Computed values

Calculations on the gas-phase dissociation SnMe3(NSi2H6) → SnMe3 + NSi2H6 with CCSD(T)//ωB97X-D3(BJ) (remark: not checked against measurements) yield a dissociation energy at 0 K of 3.91 eV.

Calculations on Ir on Sn's site in rutile SnO2 (P42/mnm) (charge +2, spin 1/2, about D2h symmetry, nucleus: Sn with 6 O at 2.04 to 2.24 Å, 3.77 Å from the atom with the most spin, mean of 4 alike) with DD-PBE0 on HSE06 geometries yield a net spin within the atom's Voronoi cell of 0.002 electrons.

Calculations on an O vacancy with added N near the interface of amorphous HfO2 on monolayer WS2 (1.1 Å from interface 1 on the amorphous HfO2 side) with r2SCAN+rVV10 (remark: one site in one model; one charge is only metastable; the defect moves or rebonds away from this site; the same calculation in HSE06 missed its lab check) yield an Et − EV (+3/+2, ML WS2) of -0.07 eV, an Et − EV (+3/+1, ML WS2) of -0.09 eV and an Et − EV (+2/+1, ML WS2) of -0.12 eV.

Calculations on the ligand transfer F* + Sn(acac)2 → acac* + SnF(acac), which hands acac to a top Hf atom (originally bonded to 6 F) on glassy HfOF2 (simulation cell with a 1.39 nm² cross-section parallel to the surface) with r2SCAN+rVV10 (remark: one site of one small amorphous model) yield a ZPE(TS) − ZPE(adsorbed state) of -0.01 eV, a zero-point vibrational energy correction to the TS energy, with separated reactants as the zero of energy of -0.01 eV, a zero-point energy correction to the pre-reaction adsorption energy of 0 eV and a reaction ZPE change, ΔZPE_rxn (separated products minus separated reactants) of 0.00 eV.